Task: estimate the r2SCAN result for an In atom (bonded to 6 O; 3.09 Å from the defect) at interstitial H (charge -1; as a hydroxyl; nearest metals Zn at 2.6 Å, In at 2.8 Å, Ga at 2.9 Å, Ga at 2.9 Å and In at 3.1 Å) in low-density a-InGaZnO4 (ρ = 5.53 g/cm³) (remark: such values missed their lab check, which had only other elements; a learned potential made the glass; it may ionize in a larger cell; metals trap two of the electrons, and in HSE06 such forms are almost never as stable as charge +1).
Answer: quadrupole coupling C_Q of ¹¹⁵In -148 MHz and field-gradient asymmetry η 0.60

Q: What does r2SCAN give for the H_P defect in cubic gallium phosphide (q = +2, H displaced from the lattice site after relaxation) (remark: rough, as an atom is too loosely held to be harmonic)?
A: The stretching force constant between H and Ga (the nearest Ga among the neighbors of H and of its starting site) is 7.7 eV/Å² and the stretching force constant between H and Ga (the 2nd to 4th nearest Ga among the neighbors of H and of its starting site) is -0.5 eV/Å².

Task: estimate the r2SCAN+rVV10//rev-vdW-DF2 result for the reaction Ru(dmbd)(CO)3(g) + 3 H2(g) → Ru(s) + 2 C2H4(g) + 3 CO(g) + 2 CH4(g) (dmbd: 2,3-dimethylbutadiene) (remark: this method missed its lab check, putting depositions too far uphill).
Answer: electronic reaction energy 1.80 eV, reaction free energy with each gas at 1 bar (200 °C) -0.46 eV, reaction free energy with each gas at 1 bar (300 °C) -0.96 eV and reaction free energy with each gas at 1 bar (400 °C) -1.44 eV

Q: What does HSE06 give for a Si dangling bond (backed by three Si, a centre of the Pb family) near the interface of HfO2/SiO2 on Si(110) (0.9 Å into the Si from interface 1, the upper (110) face of Si against SiO2) (remark: one site in one model; this method missed its lab check)?
A: The isotropic Si-29 hyperfine coupling of the atom with the most spin (charge state 0) is -245.7 MHz.

Task: estimate the r2SCAN+rVV10//rev-vdW-DF2 result for SiHI on the (110) surface of molybdenum (remark: the same calculation in rev-vdW-DF2 missed its lab check; some starts fell apart, so it may be short-lived).
Answer: formation energy (against SiH4(g), HI(g) and H2(g)) -2.95 eV

Q: What does ωB97X-D3(BJ) give for the product complex of the gas-phase reaction Si(CH3)2(N(CH3)2)2 + Si(OH)(NH2)3 → Si(CH3)2(N(CH3)2)(OSi(NH2)3) + HN(CH3)2 (singlet; second reactant: a molecular model of a silanol on nitride; surface modeled: silicon nitride)?
A: The Si-N distance (bond that the reaction breaks) is 4.08 Å, the Si-N Mayer bond order (bond that the reaction breaks) is 0.00, the H-O distance (bond that the reaction breaks) is 3.45 Å, the H-O Mayer bond order (bond that the reaction breaks) is 0.00, the Si-O distance (bond that the reaction forms) is 1.64 Å and the Si-O Mayer bond order (bond that the reaction forms) is 1.15.

Q: What does RPBE give for C at the Σ7 (321)[-111] symmetric tilt grain boundary in fcc Cu (1.05 solute atoms per nm²) (remark: the same calculation in r2SCAN missed its lab check)?
A: The segregation energy from its most stable site in bulk Cu (negative if bound) (most stable site) is -0.46 eV.

Q: What does DD-RSH-CAM give for the Y_Hf defect in monoclinic hafnium oxide (remark: this method missed its lab check)?
A: The highest stable charge is 1 e and the lowest stable charge is -1 e.

Task: estimate the r2SCAN on HSE06 geometries result for B on Si's site next to C on Si's site in β-Si3N4 (P63/m) (charge 0, spin 1/2, about C1 symmetry, nucleus: N with 3 Si at 1.73 Å, 2.8 Å from the atom with the most spin).
Answer: quadrupole coupling eQVzz/h of ¹⁴N -2.25 MHz and net spin on the atom (in its Voronoi cell) 0.017 electrons

Task: estimate the HSE06 result for a-HfO2/a-InGa3Zn2O8 interface with a nearby oxygen vacancy (mixed Ga/In coordination (2 Ga, 1 In), 5.0 Å inside a-InGa3Zn2O8 from interface 2) (remark: one site in one model; a metastable level; the glass itself may hold the carrier; includes a wider rearrangement of the stack; this method missed its lab check).
Answer: transition level above valence band of amorphous InGa3Zn2O8 (+1/0) 1.96 eV, transition level below conduction band of amorphous InGa3Zn2O8 (+1/0) 0.90 eV, transition level above valence band of amorphous HfO2 (+1/0) 1.75 eV and transition level below conduction band of amorphous HfO2 (+1/0) 3.81 eV

Q: What does B3LYP-D4/C-PCM give for the fourth transition state in the aqueous cleavage of the Si-N bond of Si(NH2)3-NH2 (a cluster model of silicon nitride) by water (helped by HF) (3 further explicit waters, etchant at 1 mol/L, associative path; at this point: Si-N breaks)?
A: The Si-N distance (bond to the leaving group) is 2.793 Å and the magnitude of the imaginary frequency is 60 cm-1.

Q: What does r2SCAN+rVV10//rev-vdW-DF2 give for cleavage of hydrogen from surface-bound AlHBr, with AlBr and H both staying adsorbed, on Al3Ta(110) terminated by aluminum (remark: this method puts whole depositions too far uphill; the surface itself rearranges)?
A: The reaction energy (each species adsorbed separately) is 0.75 eV.

Task: estimate the HSE06 on r2SCAN geometries result for an O atom (bonded to 1 In, 1 Ga and 1 Zn; 2.86 Å from the defect) at an O vacancy holding one H (charge -1; as H on metal; the missing O was bonded to 3 In; nearest metals In at 1.8 Å, In at 2.0 Å, In at 2.5 Å, Zn at 2.6 Å and In at 3.6 Å) in amorphous 3:1:1 indium-gallium-zinc oxide (remark: such values missed their lab check; a learned potential made the glass; metals trap two of the electrons, and in HSE06 such forms are almost never as stable as charge +1).
Answer: quadrupole coupling C_Q of ¹⁷O 5.14 MHz

Q: What does HSE06 give for Al0.67Sc0.33N (wurtzite), B content 16.7% of cation sites (fully relaxed, single Al24Sc16B8N48 SQS) (remark: not checked against measurements)?
A: The lattice constant a is 3.219 Å and the lattice constant c is 4.843 Å.

Q: What does ωB97M-V//ωB97X-D3(BJ) give for Sn(OAc)2⁺ → Sn(OAc)⁺ + OAc (gas phase) (remark: not checked against measurements)?
A: The dissociation energy at 0 K is 2.08 eV.

Q: What does transition-state theory on optB88-vdW//r2SCAN+rVV10 give for the reaction Ru(EtCp)* + H2 → RuH* + EtCpH on amorphous SiO2 with 4.1 OH per nm², carrying the product of O-H* + Ru(EtCp)(dmpd) → O-Ru(EtCp)* + Hdmpd (at a gas pressure of 10 Pa, in a 1.45 nm² simulation cell) (remark: not checked against measurements; a structure isn't fully relaxed; one patch of a glass that a learned potential made; the precursor's own reaction is doubtful; the product can fall back, so it assumes a further step that takes 1 s; the reference surface isn't in its lowest form; the reference surface relaxed to a lower form; the saddle may be that of another motion; the slab has a lower form; with estimated vibrations)?
A: The log10 of the net rate per site in s⁻¹, ignoring competing reactions (150 °C) is -12.2, the log10 of the net rate per site in s⁻¹, ignoring competing reactions (250 °C) is -12.1, the log10 of the net rate per site in s⁻¹, ignoring competing reactions (350 °C) is -12.1 and the log10 of the net rate per site in s⁻¹, ignoring competing reactions (450 °C) is -12.0.

Q: What does HSE06 give for baddeleyite-type (P21/c) Hf0.5Zr0.5O2 with Ge substituting 3.12% of the cations and uncompensated vacancies on 3.12% of the O sites (fully relaxed, single Zr16Hf15GeO62 SQS) (remark: not checked against measurements)?
A: The theoretical band gap (counting any defect levels) is 2.9 eV.

Q: What does PBEsol on r2SCAN+rVV10 geometries give for the 180° domain wall on (010) in polar orthorhombic (Pca21) Hf0.964La0.018Ta0.018O2 (with the tetragonal pattern reversed and the polar layers in register, which is locally Pbca, one random arrangement of 168 sites) (remark: not checked against measurements; its three steps pass no La)?
A: The mean barrier for the wall to move one step, held flat (with oxygen crossing the cation plane) is 283 mJ/m².

Q: What does transition-state theory on r2SCAN-D4//PBE0-D3(BJ) give for the gas-phase reaction MoCl5 + H2O → MoCl4(OH) + HCl (remark: not checked against measurements; the barrier from the reactants' complex may be much higher)?
A: The log10 of the rate per molecule in s⁻¹ under 100 Pa of the co-reactant (200 °C) is 1.8, the log10 of the rate per molecule in s⁻¹ under 100 Pa of the co-reactant (300 °C) is 2.0 and the log10 of the rate per molecule in s⁻¹ under 100 Pa of the co-reactant (400 °C) is 2.1.

Q: What does PBEsol on r2SCAN+rVV10 geometries give for SrZrO3 perovskite ((111) film at 0% biaxial strain, space group Pnma, pseudocubic axes a ≤ b ≤ c) (remark: this method missed its lab check)?
A: The optical permittivity along a is 4.65, the optical permittivity along b is 4.68 and the optical permittivity along c is 4.68.

Task: estimate the harmonic transition-state theory on optB88-vdW//rev-vdW-DF2 result for surface decomposition of SiClI3* to SiClI2* + I* on the Si termination of tetragonal-phase MoSi2(112) (remark: the same calculation in rev-vdW-DF2 missed its lab check on barriers; an adsorbate has partly split; the saddle is mainly another motion than the bond's breaking; further bonds break past the saddle).
Answer: log10 of the forward rate constant in s⁻¹ (200 °C) 11.4, log10 of the forward rate constant in s⁻¹ (300 °C) 11.6 and log10 of the forward rate constant in s⁻¹ (400 °C) 11.8

Task: estimate the r2SCAN result for a Zn atom (neighbours O at 1.87, 1.89 and 1.90 Å; nearest metal Zn at 2.70 Å; 2.41 Å from the defect) at an O vacancy (charge +2; the missing O was bonded to 1 In, 1 Ga and 2 Zn; nearest metals Zn at 2.4 Å, In at 2.4 Å, Zn at 2.6 Å, Ga at 2.8 Å and Ga at 3.6 Å) in amorphous 1:1:2 indium-gallium-zinc oxide (remark: not checked against measurements; a learned potential made the glass; includes a lasting rearrangement of the glass; without the cell's charged background, about 0.2 eV higher per unit of positive charge; with the core hole its sign may differ).
Answer: initial-state Zn 1s binding-energy shift (relative to its element's mean in the defect-free film) 1.16 eV and initial-state Zn 1s binding-energy shift (relative to the same atom without the defect) 1.20 eV

Task: estimate the CCSD(T)//PBE0-D3(BJ) result for the gas-phase reaction GaMe2(OH) → GaMe(OH) + Me (remark: not checked against measurements).
Answer: bond dissociation enthalpy at 298 K 314.9 kJ/mol

Q: What does PBEsol give for fcc Ir Σ9 (114)[1-10] symmetrical tilt grain boundary with Th impurity (A = 1.25 nm² per solute) (remark: only its sign in r2SCAN was checked against measurements; the parted cell's thin grains changed as it relaxed)?
A: The Rice-Wang change in the work of separation per solute atom (negative if embrittling) (solute left where the cleavage finds it) is -1.03 eV.

Task: estimate the r2SCAN+rVV10 result for cerium-doped ZrO2 in the polar Pca2_1 phase, Ce on 6.25% of cation sites (zero stress, single Zr30Ce2O64 SQS cell, homogeneous polarization switching with polar and spacer layers interchanged) (remark: not checked against measurements).
Answer: switching barrier 32.1 meV per formula unit, energy of the reversed state relative to the start, with the dopants left in place 0.0 meV per formula unit and spontaneous polarization (half the charge switched along c) 50.9 μC/cm²

Task: estimate the HSE06-D3(BJ)//r2SCAN+rVV10 result for the reaction MgCl* + F* + SiCl4(g) → MgCl2* + SiFCl3(g) at a top Mg atom (originally bonded to 5 F) on (110)-oriented MgF2 surface (surface unit cell of 1.58 nm²) (remark: not checked against measurements; a state may be metastable).
Answer: reaction energy of the ligand's uptake -0.28 eV

Q: What does r2SCAN-D4/SMD//B3LYP-D4 give for aqueous-phase scission of the silicon–germanium bond in Si(GeH3)2(OH)-GeH3 (a molecular model for SiGe) by the F⁻ ion (1 M etchant, 3 more waters treated explicitly, associative channel) (remark: this method missed its lab check; the change with temperature is unreliable; ωB97M-V's barriers for Ge and SiGe are far above those from measured etch rates)?
A: The log10 of the Eyring rate per bond in s⁻¹ (80 °C, 1 mol/L of etchant) is 4.8.

Q: What does rev-vdW-DF2 give for an adlayer of TiCp on Al-terminated γ-TiAl(110) (1.37 nm² surface supercell) (remark: not checked against measurements; the program warned about an electronic state)?
A: The mean formation energy per adsorbate (1.5 per nm², against Ti(s), CH4(g) and H2(g)) is 3.75 eV.

Task: estimate the LAK + Landauer transport result for the (0 0 1)//(-2 2 1) asymmetric tilt boundary between CsCl-type NiAl grains misoriented by 70.5° about [110] (remark: the same calculation in r2SCAN missed its lab check on pure metals' clean boundaries).
Answer: specific resistance 0.773 fΩ m², mean electron reflection probability (incident from the (0 0 1) grain) 41.7 %, mean electron reflection probability (incident from the (-2 2 1) grain) 46.3 % and Landauer conductance per area 0.5685 ×10¹⁵ S/m²

Q: What does detailed balance with unit sticking on rev-vdW-DF2 give for adsorbed SiFI3 on Si-terminated CoSi2(111) (remark: this method missed its lab check on binding energies)?
A: The log10 of the desorption rate constant in s⁻¹ (200 °C) is 11.0, the log10 of the desorption rate constant in s⁻¹ (300 °C) is 12.0 and the log10 of the desorption rate constant in s⁻¹ (400 °C) is 12.7.

Q: What does r2SCAN+rVV10 give for the reaction Si-O + H2 → Si-H + H-O of one molecule with one Si-O bond in non-crystalline Si2N2O (after reaction at a typical Si–O bond with length 1.64 Å and Si–O–Si angle 157°, attacked Si initially having 1 O and 3 N neighbors, leaving O having 2 Si) (remark: a learned potential made the glass)?
A: The Bader charge of the attacked Si is 2.98 e, the Bader charge of the leaving O is -1.48 e, the Bader charge of the molecule's attacking H is -0.65 e and the Bader charge of the transferred H is 0.66 e.

Task: estimate the HSE06-D3//r2SCAN+rVV10 result for SF6 on fluorinated β-phase Ga2O3(010) with terminal and bridging F densities of 2.9 and 8.7 nm⁻² (molecular adsorption, coverage 0.73 nm⁻²) (remark: not checked against measurements; the surface is metastable, as it has a lower form).
Answer: adsorption energy (negative if bound) -0.32 eV